Calculated properties

DFT (PBEsol) predicts that the band of the O-H stretch of hydrogen-bonded OH bonded to Si (one mode per cell) at the reacting site after the step Hf-O-H* + HfCl4 → Hf-O-HfCl3* + HCl (earlier: HfCl4 binds at O-H and loses Cl as HCl, then H2O replaces the grafted group's Cl with OH, releasing HCl (three times)) on low-cristobalite SiO2(101) (single-silanol coverage: 4.9 nm⁻²) (lateral cell size 1.6 nm²) (remark: not checked against measurements; the product may have lower forms) has an infrared intensity I_⊥ (per cell, field perpendicular to the surface plane) of 180 km/mol.
r2SCAN+rVV10 predicts that the band of the bend of GeH bonded to three Si (2 modes per cell) at the reacting site before the step BH3(g) + H* → BH2* + H2(g) (at a surface Ge atom next to Si) on H-covered Si(001)-2×1 (2.4 nm² cell) (remark: not checked against measurements; this method's intensities are noisy on Si and Ge, and weak ones by twofold or more) has an infrared intensity I_⊥ (per cell, field perpendicular to the surface plane) of 0.1 km/mol.